We ran r²SCAN+rVV10 on a (010)-oriented monoclinic ClO$_{2}$SbSr surface (space group P2$_{1}$/m, monoclinic) (t$_{film}$ = 6.2 Å) and found that its E$_{vac}$ − E$_{CBM}$ is 1.68 eV.

We ran SevenNet-0 (machine-learned potential) on cubic CaZn (space group Pm-3m, cubic) and found that its average volume per atom is 25.0 Å^3/atom.

When substitutional H on the O site (site 1 of 3) in monoclinic Bi$_{2}$O$_{6}$S (space group C2/c, monoclinic) (with 2.78% hydrogen) is calculated with r2SCAN meta-GGA, the lattice parameter a is 14.39 Å, the unit-cell edge length b is 4.229 Å, the c is 8.168 Å, the mean nearest-neighbor distance d$_{NN}$ of the dopant site is 1.357 Å and the volume change per atom is 1.166 %.

We ran r²SCAN+SOC on orthorhombic Nb$_{13}$Ti$_{3}$ (space group Amm2, orthorhombic) and found that its average DOS within approximately ±0.4 eV of the Fermi level is 1.455 states/eV per atom.